Calculated properties

1. chalcopyrite copper indium sulfide (No. 122), temperature: 300, mass of: In, mass: 63.5: Boltzmann equation in r2SCAN, with In's mass set to 63.5 mean lattice thermal conductivity at 300 K by the Boltzmann equation in r2SCAN, with one element's mass changed 7.40 W/(m K), lattice thermal conductivity in its best direction at 300 K by the Boltzmann equation in r2SCAN, with one element's mass changed 7.69 W/(m K), lattice thermal conductivity in its worst direction at 300 K by the Boltzmann equation in r2SCAN, with one element's mass changed 7.25 W/(m K), ratio of the best direction's lattice thermal conductivity to the worst's at 300 K by the Boltzmann equation in r2SCAN, with one element's mass changed 1.06, mean lattice thermal conductivity with one isotope of each element at 300 K by the Boltzmann equation in r2SCAN, with one element's mass changed 7.43 W/(m K), mean width of the phonons, as a share of their frequency, at 300 K by the Boltzmann equation in r2SCAN, with one element's mass changed 2.87 %
2. Sc7In3 (No. 71): r2SCAN meta-GGA formation energy -0.42 eV per atom
3. La2Pt3Ge (Pmm2): r2SCAN meta-GGA shear modulus 18 GPa, Young's modulus 50 GPa
4. Y4Al2O9 (P21/c): r2SCAN meta-GGA electronic permittivity by r2SCAN 3.43